formula & case & theory & remark & result \\
\hline
isolated Ni⁰–Zn⁰ atom pair & state: lowest found, energy reference: free atoms & scalar-relativistic PBE0 & not checked against measurements & interaction energy ΔE_int at 0.6 Å 691.1 eV; interaction energy ΔE_int at 0.7 Å 410.6 eV; interaction energy ΔE_int at 0.8 Å 247.6 eV; interaction energy ΔE_int at 0.9 Å 148.9 eV; interaction energy ΔE_int at 1 Å 91.21 eV; interaction energy ΔE_int at 1.1 Å 56.54 eV \\
GaN(0001), with OH on three in four of the top Ga atoms and H2O on the rest & reaction O-H* + Hf(NMe2)4 → O-Hf(NMe2)3* + HNMe2 (first ligand exchange), surface supercell of 1.05 nm² & HSE06-D3(BJ)//r2SCAN+rVV10 & r2SCAN+rVV10 missed its lab check on barriers; a barrierless path may exist; a lower path may exist; the polar slab has an unscreened field & activation barrier relative to the adsorbed state 0.40 eV; TS energy vs. separated reactants -0.69 eV \\
Ir(111)-supported Au5 cluster & lowest-energy geometry found, no chemical reaction with the support & GGA-PBEsol & the same calculation in r2SCAN+rVV10 missed its lab check; a larger cell may hold a lower, longer shape & ΔE for detaching one adatom to infinite separation on the surface 0.39 eV \\
solid Co(C14H24N2)(C5H5) (C14H24N2 has SMILES C(C=NC1CCCCC1)=NC1CCCCC1) & molecular crystal, space group P-1, 2 formula units per primitive cell & PBE0-D4//rev-vdW-DF2 & the same calculation in rev-vdW-DF2 missed its lab check on differences between like compounds & E_sub (no ZPE or thermal corrections) 117.4 kJ/mol; latent heat of sublimation at 298 K 113.3 kJ/mol; van der Waals (D4) contribution to the static-lattice sublimation energy 134.7 kJ/mol \\